Nb3Ta4 (R-3m, no. 166), (0001) surface, 13.2 Å thick layer; r2SCAN; average distance from each atom to its closest neighbor: 2.722 Å; separation of the film's two opposite outermost atomic planes: 11.60 Å; shortest interatomic distance: 2.531 Å
RuCaBa2O6 (Fm-3m, no. 225), (110) surface, 5.9 Å thick layer; PBEsol (remark: not the ground state); highest spin magnetic moment among all atomic sites: 0.933 μ_B
Al3FeSc12 (P4/mmm, no. 123); PBEsol; DOS within ~0.4 eV of E_F: 1.305 states/eV per atom; spin polarization near E_F: -3.65 %; highest spin magnetic moment among all atomic sites: 2.327 μ_B
RuY2F2 (I4/mmm, no. 139), (100) surface, 5.2 Å thick layer; BEEF-vdW (remark: doubtful: it includes the strain energy of another functional's geometry); surface energy: 1.28 J m-2
Zr5Mg4 (I4/mmm, no. 139), (100) surface, 4.7 Å thick layer; r2SCAN; work function φ: 3.40 eV
CrNa3H6 (R-3, no. 148), Zn on the Cr site, sublattice concentration 1/7; r²SCAN+rVV10; total magnetic moment per cell: 19 μ_B; highest spin magnetic moment among all atomic sites: 2.280 μ_B
La2Pd6Sn (P-3m1); r2SCAN; lattice parameter along the a axis: 5.802 Å; c-axis length: 6.180 Å; density: 9.540 g cm⁻³; average distance from each atom to its closest neighbor: 2.726 Å; shortest interatomic distance: 2.646 Å
3R-AlAgO2, Cu on the Al site, sublattice concentration 1/7; OFR2 (remark: doubtful: it includes the strain energy of another functional's geometry); substitutional energy: 6.34 eV
La5Sb3Br (P63/mcm, no. 193), neutral Br on the Sb site, 36-atom cell, chemical potentials of the pure elements; BEEF-vdW (remark: doubtful: it includes the strain energy of another functional's geometry); defect formation enthalpy ΔH_f: 0.33 eV
Sn2PdRuTa2 (I-42d, no. 122); HSE06; bulk modulus B: 176 GPa
ZrTa2 (P63/mmc), (10-10) surface, 4.8 Å film; HSE06; calculated VBM–CBM gap: 0.00 eV
SbScO3 (R3m); r2SCAN; average volume per atom: 14.9 Å³ per atom